amorphous HfO2 surface bearing 6.7 OH groups per nm², reaction O-H* + Hf(MeCp)2Me(OMe) → O-Hf(MeCp)2Me* + MeOH (Hf(MeCp)2Me(OMe) = methoxo(methyl)bis(methylcyclopentadienyl)hafnium) at a full inhibitor layer of ethanol (bound by EtOH + OH* → C2H5O* + H2O; 5.9 per nm²), less one molecule per cell,, A = 1.19 nm² per cell by ωB97M-V//r2SCAN+rVV10 (remark: not checked against measurements; a spectator ligand has slipped on or left its metal; one patch of a glass that a learned potential made) -> transition-state energy relative to the separated reactants 1.81 eV, activation barrier from the adsorbed state 2.92 eV, change in transition-state energy due to the inhibitor (inhibited − uninhibited, most favorable site on each) 2.56 eV, reaction energy from the separated reactants to the adsorbed products 1.74 eV, overall reaction energy, separated reactants to separated products 2.00 eV
bare Co(0001) slab, reaction C5H7O2* + H2 → Hacac + H* at a full inhibitor layer of acetylacetone (enol) (bound by Hacac → C5H7O2* + ½ H2; 2.7 per nm²), 1.47 nm² surface unit cell, gas-phase pressure of 10 Pa by transition-state theory on r2SCAN+rVV10 (remark: this method missed its lab check on layers' densities and losses) -> Arrhenius activation energy of the reaction from the adsorbed state at 250 °C 1.16 eV, log10 of the frequency factor for reaction of the adsorbed molecule in s⁻¹ at 250 °C 10.9, common logarithm of the forward reaction rate coefficient (per second, from the adsorbed state) at 250 °C -0.3, log10 of the reaction probability at 250 °C -13.5
bare TiN(100) slab, reaction PC4H10O3* → C4H8 + PH2O3* at a full inhibitor layer of butylphosphonic acid (bound by BuPO3H2 → PC4H10O3* + ½ H2; 5.6 per nm²), A = 1.78 nm² per cell by transition-state theory on r2SCAN+rVV10 (remark: this method missed its lab check on layers' densities and losses; faster ways of decomposing weren't searched; other bonds change too; the products may lie far above their lowest places; the saddle may be that of another motion; with estimated vibrations) -> log10 of the net rate per site in s⁻¹ at 150 °C, for this reaction in the absence of competing ones -40.6, log10 of the net rate per site in s⁻¹ at 250 °C, for this reaction in the absence of competing ones -30.3, log10 of the net rate per site in s⁻¹ at 350 °C, for this reaction in the absence of competing ones -23.3, log10 of the net rate per site in s⁻¹ at 450 °C, for this reaction in the absence of competing ones -18.2
bare Cu(111) slab, reaction HfCpCl3 → Hf(C5H5)Cl2* + Cl* (HfCpCl3 = trichloro(cyclopentadienyl)hafnium) at a full inhibitor layer of acetic acid (bound by AcOH → C2H3O2* + ½ H2; 6.7 per nm²), less one molecule per cell,, 1.48 nm² surface unit cell, gas-phase pressure of 10 Pa by transition-state theory on r2SCAN+rVV10 (remark: not checked against measurements; from a constrained structure, not a true saddle; the inhibitors move aside, over an unknown barrier; the product can fall back, so it assumes a further step that takes 1 s; the top may be a constrained point on the way into the layer; with estimated vibrations) -> log10 of the net rate per site in s⁻¹ at 150 °C, for this reaction in the absence of competing ones -3.9, log10 of the net rate per site in s⁻¹ at 250 °C, for this reaction in the absence of competing ones -5.8, log10 of the net rate per site in s⁻¹ at 350 °C, for this reaction in the absence of competing ones -7.0
dried amorphous SiO2, with strained, exposed Si and 1.4 free OH per nm², reaction Mo(PhEt)2 → Mo(PhEt)* + PhEt (with further changes of bonds; Mo(PhEt)2 = bis(ethylbenzene)molybdenum), 1.45 nm² cell, gas at 10 Pa by transition-state theory on rev-vdW-DF2//r2SCAN+rVV10 (remark: this method missed its lab check on sticking probabilities; a lower path may exist; a spin crossing wasn't calculated; one patch of a glass that a learned potential made; other bonds change too; the path was followed in a higher electronic state; the saddle may be that of another motion; the slab has a lower form) -> log10 of the net rate per site in s⁻¹ at 150 °C, for this reaction in the absence of competing ones -5.4, log10 of the net rate per site in s⁻¹ at 250 °C, for this reaction in the absence of competing ones -4.6, log10 of the net rate per site in s⁻¹ at 350 °C, for this reaction in the absence of competing ones -4.1, log10 of the net rate per site in s⁻¹ at 450 °C, for this reaction in the absence of competing ones -3.6
Mo(110) with a (2×1) overlayer of 0.5 ML O in threefold hollow sites, reaction [C4H9S]* + Ru(EtCp)2 → EtCp* + [C4H9S]Ru(EtCp) (Ru(EtCp)2 = bis(ethylcyclopentadienyl)ruthenium) at a full inhibitor layer of butanethiol (bound by BuSH → C4H9S* + ½ H2; 5.0 per nm²), less one molecule per cell,, A = 1.82 nm² per cell by rev-vdW-DF2//r2SCAN+rVV10 (remark: not checked against measurements; the reference layer relaxed to a lower form) -> overall reaction energy, separated reactants to separated products 3.32 eV
clean C54-TiSi2(001), tetrakis(dimethylamido)hafnium adsorbed on a full inhibitor layer of ethanol (bound by EtOH → C2H5O* + H*; 5.1 per nm²), A = 1.57 nm² per cell by r2SCAN+rVV10 (remark: the slab has a lower form) -> d_min(Hf_molecule–H_inhibitor) 3.30 angstrom, height of the precursor Hf atom above the topmost heavy atom of the undisturbed layer 3.8 angstrom, adsorbate net charge from Bader analysis 0.01 e
bare Ru(0001) slab, reaction [C6H5O]* + Hf(NMe2)4 → NMe2* + [C6H5O]Hf(NMe2)3* (Hf(NMe2)4 = tetrakis(dimethylamido)hafnium) at a full inhibitor layer of phenol (bound by phenol → C6H5O* + ½ H2; 2.5 per nm²), less one molecule per cell,, 1.57 nm² surface unit cell, gas-phase pressure of 10 Pa by transition-state theory on optB88-vdW//r2SCAN+rVV10 (remark: not checked against measurements; an unconfirmed saddle; with estimated vibrations) -> log10 of the net rate per site in s⁻¹ at 150 °C, for this reaction in the absence of competing ones -3.8, log10 of the net rate per site in s⁻¹ at 250 °C, for this reaction in the absence of competing ones -4.4, log10 of the net rate per site in s⁻¹ at 350 °C, for this reaction in the absence of competing ones -4.7
bare W(110), reaction C7H18NSi* → CH2* + C6H16NSi* at a full inhibitor layer of (diethylamino)trimethylsilane (bound by SiMe3(NEt2) → SiC7H18N* + ½ H2; 2.0 per nm²), 1.48 nm² cell by optB88-vdW//r2SCAN+rVV10 (remark: r2SCAN+rVV10 missed its lab check on layers' densities and losses) -> ΔE‡ 0.08 eV
amorphous Si3N4 with 4.3 NH2 and 4.3 NH per nm², reaction [C6H12BO2]* + Ru(tmm)(CO)3 → [C6H12BO2]Ru(tmm)(CO)2* + CO (Ru(tmm)(CO)3 = tricarbonyl(trimethylenemethane)ruthenium) at a full inhibitor layer of pinacolborane (bound by HBpin + H* → BC6H12O2* + H2; 1.7 per nm²), less one molecule per cell,, 1.16 nm² cell, gas at 10 Pa by transition-state theory on optB88-vdW//r2SCAN+rVV10 (remark: not checked against measurements; its edge-sharing tetrahedra may be unusually reactive; one patch of a glass that a learned potential made; the slab has a lower form; with estimated vibrations) -> common logarithm of the forward reaction rate coefficient (per second, from the adsorbed state) at 250 °C -5.4
amorphous Al2O3 surface bearing 7.2 OH groups per nm², reaction [C2H3O2]* + MoF6 → F* + [C2H3O2]MoF5* at a full inhibitor layer of acetic acid (bound by AcOH + OH* → C2H3O2* + H2O; 5.4 per nm²), 1.11 nm² surface unit cell, gas-phase pressure of 10 Pa by transition-state theory on HSE06-D3(BJ)//r2SCAN+rVV10 (remark: not checked against measurements; from a constrained structure, not a true saddle; one patch of a glass that a learned potential made; other bonds change too; the constraint may raise the top; the product can fall back, so it assumes a further step that takes 1 s; the reference layer relaxed to a lower form; the slab has a lower form; with estimated vibrations) -> log10 of the net rate per site in s⁻¹ at 250 °C, for this reaction in the absence of competing ones -27.0, log10 of the net rate per site in s⁻¹ at 400 °C, for this reaction in the absence of competing ones -24.1, log10 of the net rate per site in s⁻¹ at 550 °C, for this reaction in the absence of competing ones -22.2
bare WC(0001), W termination, tetrakis(dimethylamido)hafnium adsorbed on a full inhibitor layer of (dimethylamino)trimethylsilane (bound by SiMe3(NMe2) → SiC4H12N* + CH3*; 1.1 per nm²), 0.88 nm² surface unit cell, gas-phase pressure of 10 Pa by transition-state theory on optB88-vdW//r2SCAN+rVV10 (remark: not checked against measurements; with estimated vibrations) -> log10 of the fractional coverage of physisorbed or chemisorbed intact molecules in equilibrium with the gas at 250 °C, not counting reactions -4.4